DFT results

1. triclinic Ca₈BaAsP₅ (P1): DFT (r2SCAN) (remark: doubtful) mean electron mass 0.77 m_e
2. triclinic Ga₄Pb₃CaO₁₀ (P1): MS-B86bl (remark: doubtful: it includes the strain energy of another functional's geometry) energy of formation -1.51 eV/atom
3. orthorhombic AlGa₂Mn₃ (Cmmm), shear strain of +3% between the [010] and [001] directions: hybrid DFT (HSE06) net moment 2.04 μB/atom
4. CdO (Fm-3m), -1.6% uniaxial strain along [001]: DFT (LDA) density of states within about 0.2 eV of the Fermi level 0.173 states/eV per atom, mean Fermi velocity 2.309 10⁵ m/s, energy relative to the unstrained cell 1.976 meV/atom, uniaxial stress, positive in tension -3.289 GPa
5. hexagonal Al₂FeSi (P6₃/mmc): DFT-PBEsol (remark: without LO-TO splitting) top optical phonon 412 cm-1
6. monoclinic AlBN₂ (Cm), under biaxial strain of -1.5% in the (001) plane: r²SCAN+rVV10 lowest optical phonon at the zone centre (negative if imaginary) 244.6 cm⁻¹, mean lattice thermal conductivity at 300 K 229.8 W/(m K), mean lattice thermal conductivity at 300 K with a single isotope of each element 237.8 W/(m K)
7. tetragonal PtMn₃P (P4̄m2): DFT-PBEsol density of states within about 0.4 eV of the Fermi level 0.797 states/eV per atom, highest zone-centre vibration of the computed cell 480.8 cm⁻¹
8. orthorhombic ordered ZrTa₀.₅Nb₀.₅Ge (Immm): DFT-PBEsol (remark: without LO-TO splitting) top optical phonon 272 cm-1
9. orthorhombic ordered Zr₁.₅Ti₀.₅N₂O (Amm2): DFT-PBEsol (remark: doubtful: it relaxed to a cell whose proportions differ from the given one's by over 8%) volume 16.6 Å³/atom
10. monoclinic GaCl₂Br (C2/m), external pressure of 3 GPa: HSE06+D3 calculated smallest direct gap 5.098 eV
11. orthorhombic Cu₅Ag₃ (Cmmm): EAM (force field) shear modulus (Hill average) 25.19 GPa, Young's modulus (Hill average) 70.26 GPa, highest zone-centre vibration of the computed cell 216.7 cm⁻¹, Poisson's ratio (Hill average) 0.395, longitudinal speed of sound in a polycrystal 3.943 km/s, transverse speed of sound in a polycrystal 1.644 km/s
12. tetragonal Au₂TaScCa (I4̄m2): DFT-PBEsol energy of formation -0.17 eV/atom
13. PbHgSTe (Pmm2): DFT (LDA) volume 33.3 Å³/atom
14. orthorhombic ordered Cd₀.₂₅Zn₀.₇₅S₀.₅Se₀.₅ (Amm2), fixed MgZn₃S₂Se₂ cell: hybrid DFT (HSE06) calculated smallest direct gap 2.311 eV
15. tetragonal ordered AlP₀.₂₅As₀.₅Sb₀.₂₅ (I4̄2m): PET-OMat-S (machine-learned potential) (remark: without LO-TO splitting) top optical phonon 395 cm-1
16. tetragonal TiAg₂BeS₄ (I4̄2m): r²SCAN+D3(BJ) volume 19.9 Å³/atom
17. cubic CoMnZrGe (F4̄3m), under biaxial strain of +3% in the (001) plane: SevenNet-0 (machine-learned potential) (remark: without LO-TO splitting) top optical phonon 213 cm-1
18. monoclinic AlInZnSe₂S₂ (C2): DFT (r2SCAN) calculated band gap 2.21 eV
19. monoclinic RhClI₂ (C2/m): r²SCAN+D3(BJ) hole mass (harmonic mean over directions) 1.537 m_e
20. BaTe3 (P-421m): DFT-PBEsol (remark: doubtful) mean electronic relative permittivity 18.45, long-wavelength refractive index (mean over directions) 4.295
21. rhombohedral KSbTe₂ (R3m): r²SCAN+D4 volume 35.5 Å³/atom
22. Sc2Pt2BiSb (P-4m2): DFT-PBEsol shear modulus (Hill average) 52.42 GPa, Young's modulus (Hill average) 136.9 GPa, highest zone-centre vibration of the computed cell 248.2 cm⁻¹, energy of mixing from ScPtSb and ScPtBi in the F-43m structure 1.859 meV/atom, Poisson's ratio (Hill average) 0.306, longitudinal speed of sound in a polycrystal 4.253 km/s
23. rhombohedral Sc₂SbTe (R3̄m): DFT-PBEsol energy of formation -1.11 eV/atom
24. tetragonal Na₄Cs₄PoTe₃ (I4mm): r²SCAN+SOC (remark: doubtful: it includes the strain energy of another functional's geometry) energy of mixing from CsNaPo and CsNaTe in the P4/nmm structure 1.606 meV/atom